Calculated properties

We ran ωB97X-D3(BJ) on the pre-reaction complex of the gas-phase protolysis Ta(CH<sub>3</sub>)<sub>2</sub>Cl<sub>2</sub>I + HI → Ta(CH<sub>3</sub>)Cl<sub>2</sub>I<sub>2</sub> + CH<sub>4</sub> (singlet spin state) and found that its entropy at 298 K and 1 bar relative to the separated reactants is -115.1 J/(mol K) and its total Hirshfeld charge on the first reactant's atoms is -0.01 e. We ran ωB97X-D3(BJ) on the product-side complex on the gas-phase silylation pathway from Ta(CH<sub>3</sub>O)<sub>5</sub> + SiH<sub>4</sub> to Ta(CH<sub>3</sub>O)<sub>4</sub>(SiH<sub>3</sub>) + CH<sub>3</sub>OH (singlet spin state) and found that its entropy at 298 K and 1 bar relative to the separated reactants is -140.1 J/(mol K) and its total Hirshfeld charge on the first reactant's atoms is 0.07 e. We ran ωB97X-D3(BJ) on the reactant complex of the gas-phase oxidative addition NbCp(CO)3 + H2O → NbHCp(OH)(CO)3 (singlet) and found that its entropy at 298 K and 1 bar relative to the separated reactants is -140.8 J/(mol K) and its total Hirshfeld charge on the first reactant's atoms is -0.20 e. We ran ωB97X-D3(BJ) on the reactant complex of the gas-phase abstraction Pt(CH3)2(CO)2 + O → Pt(CH2)(CH3)(CO)2 + OH (triplet) and found that its entropy at 298 K and 1 bar relative to the separated reactants is -111.0 J/(mol K), its Pt-O distance (additional bond between the two reactants) is 2.16 Å, its Pt-O Mayer bond order (additional bond between the two reactants) is 0.64, its total Hirshfeld charge on the first reactant's atoms is 0.26 e and its net spin population on the first reactant's atoms is 0.60. We ran ωB97X-D3(BJ) on the reactant complex of the gas-phase ligand exchange Nb((CH3)3CN)(N(CH3)2)3 + BCl3 → Nb((CH3)3CN)(N(CH3)2)2Cl + BCl2N(CH3)2 (singlet spin state) and found that its entropy at 298 K and 1 bar relative to the separated reactants is -199.5 J/(mol K) and its total Hirshfeld charge on the first reactant's atoms is 0.29 e. When the reactant complex for gas-phase abstraction from InF<sub>3</sub> by GeH<sub>3</sub> to give InF<sub>2</sub> and GeH<sub>3</sub>F (S = 1/2) is calculated with ωB97X-D3(BJ), the entropy at 298 K and 1 bar relative to the separated reactants is -113.5 J/(mol K), the In-Ge distance (additional bond between the two reactants) is 2.83 Å, the In-Ge Mayer bond order (additional bond between the two reactants) is 0.40, the total Hirshfeld charge on the first reactant's atoms is -0.30 e and the net spin population on the first reactant's atoms is 0.35. We ran ωB97X-D3(BJ) (ωB97X-V for some structures) on the reactant complex of the gas-phase reaction Mo(N(CH3)2)4 + cyclo[NHSiH2NHSiH2] → Mo(cyclo[NSiH2NHSiH2])(N(CH3)2)3 + HN(CH3)2 (singlet; second reactant: a molecular model of a silazane ring of two Si; surface modeled: silicon nitride) (remark: a structure keeps a stray imaginary mode) and found that its entropy at 298 K and 1 bar relative to the separated reactants is -209.3 J/(mol K). When an intermediate of the gas-phase protolysis Sc(Me-amd)Cp2 + HCl → ScCp2Cl + HMe-amd (singlet, whose only reacting bonds are the old Sc-N and the new H-N; HMe-amd: N,N'-dimethylacetamidine, Me-amd: N,N'-dimethylacetamidinate) is calculated with ωB97X-D3(BJ), the entropy at 298 K and 1 bar relative to the separated reactants is -166.6 J/(mol K) and the total Hirshfeld charge on the first reactant's atoms is 0.45 e.